First-principles data

Mg2AgSn2 in I41/amd by SevenNet-0 (machine-learned potential) (remark: doubtful: it relaxed to a cell whose proportions differ from the given one's by over 8%) => formation energy -0.1 eV per atom